{"formula": "BH3* decomposition to BH2* and H* on the (110) face of molybdenum carrying 2.3 acetylacetonate groups per square nanometer", "case": "1.75 nm² cell, acac: acetylacetonate", "xc": "harmonic transition-state theory on RPBE//rev-vdW-DF2", "remark": "the layer has a lower arrangement that the search missed; the barrier may be too high, as the path starts above the reactants' lowest state", "log10 of the forward rate constant in s⁻¹ (200 °C)": 9.4, "log10 of the forward rate constant in s⁻¹ (300 °C)": 10.1, "log10 of the forward rate constant in s⁻¹ (400 °C)": 10.7}
{"formula": "reaction AlH(Cp)* → AlH* + (Cp)* on Al-terminated NiAl(100)", "xc": "harmonic transition-state theory on r²SCAN+rVV10//rev-vdW-DF2", "remark": "the same calculation in rev-vdW-DF2 missed its lab check on barriers; an adsorbate's ring lies on the surface, and has nearly left its metal; the barrier may be far too high, as the path may not begin at the reactant's lowest pose; no saddle, as the path falls straight to the products", "log10 of the forward rate constant in s⁻¹ (200 °C)": 7.9, "log10 of the forward rate constant in s⁻¹ (300 °C)": 9.0, "log10 of the forward rate constant in s⁻¹ (400 °C)": 9.8}
{"formula": "the reaction CF3CHO* → CF3CO* + H* on Rh(100)", "xc": "harmonic transition-state theory on optB88-vdW//rev-vdW-DF2", "remark": "the same calculation in rev-vdW-DF2 missed its lab check on barriers", "log10 of the forward rate constant in s⁻¹ (200 °C)": 12.4, "log10 of the forward rate constant in s⁻¹ (300 °C)": 12.5, "log10 of the forward rate constant in s⁻¹ (400 °C)": 12.6, "log10 of the backward rate constant in s⁻¹ (300 °C, per site at unit coverages)": 5.9, "log10 of the reaction probability per collision from the gas (300 °C)": 0.0}
{"formula": "reaction Ir(C2H4)2(Cp)* + O* → Ir(C2H4)2* + cyclo[CH(O)CHCHCHCH]* on Ir(211)", "xc": "harmonic transition-state theory on RPBE//rev-vdW-DF2", "remark": "an adsorbate's ring lies on the surface, and has nearly left its metal; the barrier may be far too high, as the path may not begin at the reactant's lowest pose; only an estimate, as no saddle converged", "log10 of the forward rate constant in s⁻¹ (200 °C, per site at unit coverages)": -7.9, "log10 of the forward rate constant in s⁻¹ (300 °C, per site at unit coverages)": -4.0, "log10 of the forward rate constant in s⁻¹ (400 °C, per site at unit coverages)": -1.3}